Calculated properties

Formula	System	Functional	Remark	Result
*CH<sub>3</sub>CH(CH<sub>3</sub>)OH → *CH<sub>3</sub>C(CH<sub>3</sub>)OH + *H on Ru(0001) predosed with fluorine to 11.8 atoms nm⁻²	1.02 nm² cell	rev-vdW-DF2	this method missed its lab check on clean surfaces' barriers; the barrier may be too high, as the path starts above the reactants' lowest state; the barrier may be too low, as DFT didn't follow the whole path; any barrier to entering the layer is left out	energy of the transition state relative to the gas-phase reactant -0.21 eV
Ti in place of Si at the Σ9 (CSL) (221)[1-10] symmetric tilt GB of fluorite CoSi<sub>2</sub>	substituting for Si 2.8 Å from the boundary plane, one solute atom per 1.27 nm²	r2SCAN	not checked against measurements	segregation energy from a substitutional site in bulk CoSi2 (negative if bound) -0.13 eV
grain-boundary diffusion of S in the Σ9 (114)[1-10] symmetric tilt boundary of bcc Mo	-	r2SCAN	this method missed its lab check	segregation energy from its most stable site in bulk Mo (negative if bound) -2.85 eV
N<sub>2</sub>O on CH<sub>2</sub>CHCH<sub>2</sub>-precovered Rh(111) (3.0 CH<sub>2</sub>CHCH<sub>2</sub>/nm²)	1.01 nm² cell	r²SCAN+rVV10//rev-vdW-DF2	the same calculation in rev-vdW-DF2 missed its lab check on clean surfaces; the slab's lower magnetic state isn't used	adsorption energy (negative if bound) -0.94 eV; change in adsorption energy from the clean surface (positive if weaker) -0.15 eV